First-principles data

At the RPBE level, trigonal Si$_3$N$_4$ [P31c] (α-Si$_3$N$_4$ prototype, [2-1-10] tension, other five stress components relaxed) shows a true axial stress σ$_t$ under 15% tensile strain of 41.8 GPa, a true axial stress σ$_t$ under 17.5% tensile strain of 45.0 GPa, a true axial stress σ$_t$ under 17.8% tensile strain of 45.0 GPa, a true axial stress σ$_t$ under 18.1% tensile strain of 45.0 GPa, a true axial stress σ$_t$ under 18.4% tensile strain of 43.5 GPa and a true axial stress σ$_t$ under 20% tensile strain of 23.8 GPa.
At the HSE06 level, a Ga dangling bond with three N back-bonds and added OH near the SiO$_2$ interface on the polar faces of GaN (Ga-face GaN(0001)/SiO$_2$, interface no. 1, 0.7 Å on the GaN side) (remark: one site in one model; its depth differs with its charge) shows a largest atomic Hirshfeld spin population, on O, charge state +1 of 0.61 μ_B.
According to r2SCAN, cubic TaC [Fm-3m] (under (110)[1-10] shear, all other stress components relaxed) (remark: past the first instability in r2SCAN) has a Ta-C bond length (most elongated bond of this type) under a shear strain of 24.5% of 2.617 Å.
According to HSE06 on r2SCAN geometries, a Zn atom (bonded to 5 O; 2.62 Å from the defect) at an O vacancy (charge +2; the missing O was bonded to 4 Zn; nearest metals Zn at 2.2 Å, Zn at 2.6 Å, Zn at 2.8 Å, Ga at 3.1 Å and Zn at 3.3 Å) in amorphous Ga-Zn oxide (Ga:Zn = 1:2) (remark: such values missed their lab check; a learned potential made the glass; includes a lasting rearrangement of the glass) has a ⁶⁷Zn NMR quadrupolar coupling parameter C_Q of 22.0 MHz.
At the HISS + transition-state theory with a kT/h prefactor level, a regular Si-O bond near the interface of nitrided SiO2 on Si0.75Ge0.25(110) strained to Si (0.0 Å into the amorphous SiO2 from interface 1, total charge 0, reaction: among the atoms of Si-O + H2, a step that breaks H-H and forms Si-H and O-H) (remark: one path at one site in one model; a more direct path may be much lower; not checked against measurements) shows an order of magnitude, log10(k/s⁻¹), of the forward rate with zero-point vibrational energy correction at 125 °C of -10.9, an order of magnitude, log10(k/s⁻¹), of the forward rate with zero-point vibrational energy correction at 400 °C of -1.0, a common logarithm of the zero-point-corrected back-reaction rate in s⁻¹ at 125 °C of 5.8 and a common logarithm of the zero-point-corrected back-reaction rate in s⁻¹ at 400 °C of 8.9.
According to PBEsol ΔSCF on r2SCAN+rVV10 geometries, an O atom (bonded to C; O-C 1.16 Å; one of 3 alike) of intact adsorbed Ni(CO)4 on bare NiSi (010) substrate (Pnma axes, b < a, c) (surface coverage 0.89 nm⁻²) (remark: not checked against measurements; the thin slab distorts; the surface is metastable, as it has a lower form; partly dissociated, with a bond stretched by over 18%; at best metastable, as a reacted form is lower) has an O 1s BE shift (after adding the work function of the surface without adsorbates, reference: O attached to C in Ni(CO)$_4$ vapor) of -3.58 eV.
According to ωB97M-V//ωB97X-D3(BJ), gas-phase ligand exchange between B(CH$_3$)$_3$ and SiH$_3$N(CH$_3$)$_2$ to give B(CH$_3$)$_2$(N(CH$_3$)$_2$) and SiH$_3$CH$_3$ (remark: not checked against measurements) has an enthalpy of reaction at 298 K of -79.6 kJ/mol, a reaction Gibbs free energy (T = 100 °C, p = 1 bar) of -72.8 kJ/mol, a reaction Gibbs free energy (T = 200 °C, p = 1 bar) of -71.6 kJ/mol, a reaction Gibbs free energy (T = 300 °C, p = 1 bar) of -70.4 kJ/mol and a reaction Gibbs free energy (T = 400 °C, p = 1 bar) of -69.3 kJ/mol.
At the DD-PBE0 on HSE06 geometries level, a sulfur–vacancy defect pair ($\mathrm{S_{N}}$–$\mathrm{V_{Al}}$) in 2H-AlN (charge -1, spin 1/2, about C1 symmetry, nucleus: N with 4 Al at 1.88 to 1.90 Å, 2.89 Å from the atom with the most spin, the lower in isotropic coupling's size of 2 such) shows an isotropic part of the nitrogen-14 hyperfine tensor of 3.64 MHz, a dipolar hyperfine coupling T of ¹⁴N (A∥ = A$_{iso}$ + 2T) of 1.84 MHz, a ¹⁴N nuclear quadrupole coupling constant of -0.04 MHz and a Voronoi spin population of the atom of 0.031 electrons.
At the LAK ΔSCF on r2SCAN geometries level, an O atom (of a hydroxyl; neighbours Ga at 1.93 Å (which has 4 O), Zn at 1.95 Å (4 O); H at 0.981 Å; 0.98 Å from the defect) at an O vacancy holding two H (charge +2; as one H on metal and a hydroxyl; the missing O was bonded to 2 Ga and 1 Zn; nearest metals Ga at 1.9 Å, Ga at 2.2 Å, Zn at 2.6 Å, Ga at 3.0 Å and Ga at 3.6 Å) in non-crystalline In–Ga–Zn oxide with [In]:[Ga]:[Zn] = 1:4:1 (remark: a learned potential made the glass; without the cell's charged background, about 0.2 eV higher per unit of positive charge) shows an E$_B$(O 1s) − ⟨E$_B$(O 1s, defect-free film)⟩ of 1.97 eV.
According to ωB97X-D3(BJ), gaseous TeMe(NiPr2)⁻ (doublet, in loosely held pieces, anion of: (diisopropylamido)(methyl)tellurium) has a shortest Te–C interatomic distance of 2.166 Å and a Te–N distance of 4.733 Å.
According to ωB97M-V//r2SCAN+rVV10 with a CCSD(T) cluster correction, the reaction H* + H* → H2(g) (recombinative desorption; both atoms leave one Si atom) with both atoms from the first of two neighbouring top atoms that aren't dimerised (SiH-H and SiH-H) on H-covered Si(001)-2×1, strained by −1.5% in its plane (2.29 nm² cell) (remark: not checked against measurements) has a surface reaction energy excluding product desorption of 2.12 eV.
At the r2SCAN level, an O atom (bonded to 1 In and 3 Zn; 2.91 Å from the defect) at an O vacancy holding one H (charge -1; as H on metal; the missing O was bonded to 1 In and 2 Zn; nearest metals Zn at 1.9 Å, Zn at 2.0 Å, In at 2.4 Å, In at 2.7 Å and Zn at 2.8 Å) in non-crystalline In–Ga–Zn oxide with [In]:[Ga]:[Zn] = 5:1:6 (remark: such values missed their lab check; a learned potential made the glass; metals trap two of the electrons, and in HSE06 such forms are almost never as stable as charge +1) shows an electric quadrupole coupling constant C_Q of the O-17 nucleus of 1.09 MHz and an electric-field-gradient (EFG) asymmetry η of 0.87.
According to r2SCAN+rVV10, rock salt GaN with Be on 4.17% of the cation sites and Ti on 4.17% of the cation sites (stress-free, one quasi-random Ga44Be2Ti2N48 cell) has an average QTAIM atomic charge of Ga of 1.76 e, an average QTAIM atomic charge of Ti of 2.11 e, an average QTAIM atomic charge of Be of 1.73 e and an average QTAIM atomic charge of N of -1.77 e.
At the ωB97M-V//ωB97X-D3(BJ) level, gas-phase ligand exchange between MoO$_2$Br$_2$ and SiCl(CH$_3$)$_3$ to form MoO$_2$BrCl and SiBr(CH$_3$)$_3$ (remark: not checked against measurements) shows an enthalpy of reaction at 298 K of 7.8 kJ/mol, a reaction Gibbs free energy (T = 100 °C, p = 1 bar) of 5.2 kJ/mol, a reaction Gibbs free energy (T = 200 °C, p = 1 bar) of 4.4 kJ/mol, a reaction Gibbs free energy (T = 300 °C, p = 1 bar) of 3.6 kJ/mol and a reaction Gibbs free energy (T = 400 °C, p = 1 bar) of 2.8 kJ/mol.
According to PBEsol on HSE06 geometries, a carbon–carbon defect pair ($\mathrm{C_{O}}$–$\mathrm{C_{O}}$) in o-HfO$_2$ [Pca2$_1$] (charge -1, spin 1/2, on the O site with 4 Hf at a mean 2.18 Å and the O site with 4 Hf at a mean 2.18 Å, about C1 symmetry, nucleus: Hf with 6 O at 2.05 to 2.42 Å and 1 C at 2.52 Å, 2.52 Å from the atom with the most spin) (remark: the electron may be partly the host's own) has a Voronoi spin population of the atom of 0.054 electrons.
At the PBEsol on r2SCAN+rVV10 geometries level, a SrTiO$_3$-based perovskite alloy with 2 Ca on the Sr sublattice and 2 Zr on the Ti sublattice per 8 formula units (single SQS, zero stress, space group P1, pseudocubic axes with a ≤ b ≤ c) (remark: not checked against measurements) shows an average BEC of O along a of -3.01 e, a mean oxygen dynamical effective charge along the b axis of -3.01 e and a mean Born effective charge Z*$_{cc}$ of O of -2.82 e.
According to r2SCAN, an O atom (bonded to 3 Ga; 3.14 Å from the defect) at interstitial H (charge -1; as H on metal; nearest metals Ga at 1.6 Å, Ga at 3.3 Å, Ga at 3.4 Å, Ga at 3.5 Å and Ga at 3.5 Å) in amorphous oxide of Ga and Zn in the atomic ratio 2:1 (remark: not checked against measurements; a learned potential made the glass; usually not the lowest form at this charge; without the cell's charged background, about 0.2 eV higher per unit of positive charge; with the core hole its sign may differ) has an O 1s binding energy shift in the initial-state approximation, relative to the O mean in the pristine film of 0.11 eV and a defect-induced initial-state shift in the O 1s binding energy of the same atom of -0.15 eV.
At the r2SCAN level, an indium–silicon defect pair ($\mathrm{In_{Ga}}$–$\mathrm{Si_{Ga}}$) in monoclinic Ga$_2$O$_3$ (charge state +1, on 6-fold and 4-fold coordinated Ga sites, C1 symmetry) shows an average Si–O bond length over 4 bonds to the defect Si of 1.648 Å and a net μ$_{spin}$ of 0 μ_B.
According to r2SCAN, a single N atom inserted into amorphous Ta$_4$N (one amorphous cell, energetically most favourable site, Ta 2.08 Å, Ta 2.09 Å, Ta 2.11 Å, Ta 2.14 Å, Ta 2.15 Å nearby, zero-point energy excluded) (remark: not checked against measurements; a learned potential made the glass) has a lowest site solution energy per atom referenced to gaseous N$_2$ of -2.92 eV.
According to LAK, hexagonal HfOsP [P-62m] (remark: not checked against measurements; the lattice has imaginary phonons at 295 K in one or more functionals) has a total Fermi surface area, summed over both spins of 18.7 Å⁻², an average Fermi velocity of 3.55 ×10⁵ m/s and a density of states at the Fermi level of 0.639 states/(eV atom).
At the r2SCAN+rVV10//rev-vdW-DF2 level, Al(CH$_3$)$_3$Br* → Al(CH$_3$)$_3$* + Br* on C-precovered, Al-terminated Al$_3$Ta(110) (8.6 C/nm²) (in-plane cell area 1.4 nm²) (remark: the same calculation in rev-vdW-DF2 missed its lab check on clean surfaces' barriers; the surface itself rearranges; the layer rearranges into a lower form than its reference; the layer has a lower arrangement that the search missed; counts from the reactant's rearranged layer; may include a further rebuilding of the surface) shows an activation energy from the adsorbed reactant of 0.77 eV.
At the RPBE level, Cu/Au(100) (single adatom) (remark: the same calculation in r2SCAN+rVV10 missed its lab check on barriers) shows a lowest hopping diffusion barrier of 0.721 eV and an adatom–surface atom exchange barrier, E$_{ex}$ of 0.191 eV.
According to ωB97M-V/SMD//B3LYP-D4, the wet-etch scission of the Si-O bond in the silicon oxynitride cluster Si(NH$_2$)$_2$(OH)-OSiH$_3$ by HF plus HCl (3 additional explicit water molecules, 1 M preassociated etchant, associative pathway) (remark: this method missed its lab check) has an electronic energy of the reactant complex relative to the isolated reactants of -98.4 kJ/mol, an electronic energy ΔE of transition state 1 (hydrogen transfer and Si–F bond formation) referenced to the free reactants of -81.0 kJ/mol, an E$_{el}$(INT1, adduct) − E$_{el}$(separated reactants) of -151.8 kJ/mol, an electronic energy of TS2 (H transfer) relative to the separated reactants of -126.1 kJ/mol, an electronic energy of the adduct intermediate IM2 with respect to the separated reactants of -129.0 kJ/mol and an electronic energy of the third transition state (3 hydrogen transfers) with respect to the isolated reactants of -125.0 kJ/mol.
According to ωB97X-D3(BJ), gaseous MnEt(CO)4 (name: tetracarbonyl(ethyl)manganese) has a zero-point energy correction of 2.736 eV.